Computed values

Within r²SCAN+rVV10, Ge_2O≡Ge dangling bond near the Ge(001)/SiO₂ interface (0.6 Å into the Ge from interface 1, total charge 0, reaction: Ge• + H2 → Ge-H + H) (remark: one path at one site in one model; the released atom ends up bonded, not free; not checked against measurements) is found to have an initial-state energy on the reaction path, measured from the bare neutral dangling bond and isolated H₂ of 0.02 eV, an apparent activation energy relative to the separated neutral dangling bond and gas-phase H₂ of 0.85 eV and an asymptotic reaction energy (separated reactants to separated products) of 1.48 eV. Within r²SCAN, a Si dangling bond (backed by two Si and one Ge, a centre of the Pb family) near the interface of SiO2 on Si0.75Ge0.25(001) strained to Si (0.9 Å into the Si0.75Ge0.25 from interface 1, total charge 0, reaction: Si• + H2 → Si-H + H) (remark: one path at one site in one model; the released atom ends up bonded, not free; the same calculation in HSE06 missed its lab check) is found to have an initial-state energy on the reaction path, measured from the bare neutral dangling bond and isolated H₂ of 0.07 eV, an apparent activation energy relative to the separated neutral dangling bond and gas-phase H₂ of 1.20 eV and an asymptotic reaction energy (separated reactants to separated products) of 1.23 eV. a Si dangling bond (backed by three O) near the interface of SiO2 on Si(001) under 1.5% biaxial tension (3.6 Å into the amorphous SiO2 from interface 2, total charge 0, reaction: Si• + H2 → Si-H + H) was studied in HISS (remark: one path at one site in one model; the same calculation in HSE06 missed its lab check), where its initial-state energy on the reaction path, measured from the bare neutral dangling bond and isolated H₂ equals 0.01 eV, its apparent activation energy relative to the separated neutral dangling bond and gas-phase H₂ equals 0.48 eV, its energy of the final state with respect to the neutral dangling bond plus free H₂ equals 0.25 eV and its asymptotic reaction energy (separated reactants to separated products) equals 0.23 eV. Within r²SCAN+rVV10, a C dangling bond (backed by three Si) near the interface of Al2O3 on 4H-SiC(0001) (0.9 Å into the 4H-SiC from interface 2, the C face, (000-1), of 4H-SiC against Al2O3, total charge 0, reaction: C• + H2 → C-H + H) (remark: one path at one site in one model; the released atom ends up bonded, not free; the start is hardly a minimum; the same calculation in HSE06 missed its lab check) is found to have an initial-state energy on the reaction path, measured from the bare neutral dangling bond and isolated H₂ of 0.77 eV. Ge_2O≡Ge dangling bond near the Ge(001)/GeO₂ interface (0.9 Å into the Ge from interface 1, total charge 0, reaction: Ge• + H2 → Ge-H + H) was studied in RPBE (remark: one path at one site in one model; the released atom ends up bonded, not free; not checked against measurements), where its initial-state energy on the reaction path, measured from the bare neutral dangling bond and isolated H₂ equals 0.79 eV, its apparent activation energy relative to the separated neutral dangling bond and gas-phase H₂ equals 2.24 eV and its asymptotic reaction energy (separated reactants to separated products) equals 1.94 eV. Within r²SCAN, an N DB with three Ga back bonds near the Al₂O₃/(0001) GaN interface (1.1 Å into the GaN from interface 2, the N face, (000-1), of GaN against Al2O3, total charge 0, reaction: among the atoms of N• + H2, a step that breaks N-H and forms N-H) (remark: one path at one site in one model; not checked against measurements) is found to have an initial-state energy on the reaction path, measured from the bare neutral dangling bond and isolated H₂ of 0.27 eV, an energy of the final state with respect to the neutral dangling bond plus free H₂ of 0.27 eV and an asymptotic reaction energy (separated reactants to separated products) of -0.09 eV. a near-interface C dangling bond with three Si back-bonds at SiO₂ on both polar faces of 4H-SiC, in model 3 (0.7 Å into the 4H-SiC from interface 2, the C face, (000-1), of 4H-SiC against SiO2, total charge 0, reaction: C• + H2 → C-H + H) was studied in LC-ωPBE (remark: one path at one site in one model; the same calculation in HSE06 missed its lab check), where its initial-state energy on the reaction path, measured from the bare neutral dangling bond and isolated H₂ equals 0.13 eV, its apparent activation energy relative to the separated neutral dangling bond and gas-phase H₂ equals 0.51 eV, its energy of the final state with respect to the neutral dangling bond plus free H₂ equals 0.11 eV and its asymptotic reaction energy (separated reactants to separated products) equals -0.04 eV. Within HSE, a Si dangling bond (backed by three Si) near the interface of HfSiO4 on Si(001) (0.5 Å into the Si from interface 2, the lower (001) face of Si against HfSiO4, total charge 0, reaction: Si• + H2 → Si-H + H) (remark: one path at one site in one model; the released atom ends up bonded, not free; an end point may not be fully relaxed; this method missed its lab check) is found to have an initial-state energy on the reaction path, measured from the bare neutral dangling bond and isolated H₂ of 0.12 eV and an asymptotic reaction energy (separated reactants to separated products) of 1.08 eV. an N DB with two Si back bonds near the Si₃N₄/GaN interfaces on the polar faces (4.8 Å into the amorphous Si3N4 from interface 2, the N face, (000-1), of GaN against Si3N4, total charge 0, reaction: N• + H2 → N-H + H) was studied in r²SCAN (remark: one path at one site in one model; not checked against measurements), where its initial-state energy on the reaction path, measured from the bare neutral dangling bond and isolated H₂ equals 0.42 eV, its apparent activation energy relative to the separated neutral dangling bond and gas-phase H₂ equals 0.48 eV, its energy of the final state with respect to the neutral dangling bond plus free H₂ equals 0.02 eV and its asymptotic reaction energy (separated reactants to separated products) equals 0.02 eV. Within RPBE, a C dangling bond (backed by three C) near the interface of SiO2 on diamond(111) (0.7 Å into the diamond from interface 1, total charge 0, reaction: C• + H2 → C-H + H) (remark: one path at one site in one model; not checked against measurements) is found to have an initial-state energy on the reaction path, measured from the bare neutral dangling bond and isolated H₂ of 0.28 eV, an apparent activation energy relative to the separated neutral dangling bond and gas-phase H₂ of 0.93 eV, an energy of the final state with respect to the neutral dangling bond plus free H₂ of 0.50 eV and an asymptotic reaction energy (separated reactants to separated products) of 0.32 eV. Within LC-ωPBE, a near-interface As dangling-bond trap with Al, Ga and In back bonds (one of each) for Al₂O₃ on As-terminated In₀.₅Ga₀.₅As(001) (1.1 Å into the In0.5Ga0.5As from interface 1, the upper As-terminated (001) face of In0.5Ga0.5As against Al2O3, total charge 0, reaction: As• + H2 → As-H + H) (remark: one path at one site in one model; the released atom ends up bonded, not free; not checked against measurements) is found to have an initial-state energy on the reaction path, measured from the bare neutral dangling bond and isolated H₂ of 0.27 eV, an energy of the final state with respect to the neutral dangling bond plus free H₂ of -0.32 eV and an asymptotic reaction energy (separated reactants to separated products) of 1.52 eV. an interfacial Si dangling bond with two Si and one Ge neighbours at HfO₂/SiO₂ on Si₀.₅Ge₀.₅(001) coherently strained to Si (0.5 Å into the Si0.5Ge0.5 from interface 1, the upper (001) face of Si0.5Ge0.5 against SiO2, total charge 0, reaction: Si• + H2 → Si-H + H) was studied in r²SCAN (remark: one path at one site in one model; the bonds that change differ from those named; the released atom ends up bonded, not free; the same calculation in HSE06 missed its lab check), where its initial-state energy on the reaction path, measured from the bare neutral dangling bond and isolated H₂ equals -0.26 eV, its apparent activation energy relative to the separated neutral dangling bond and gas-phase H₂ equals 1.19 eV, its energy of the final state with respect to the neutral dangling bond plus free H₂ equals -0.06 eV and its asymptotic reaction energy (separated reactants to separated products) equals 1.20 eV.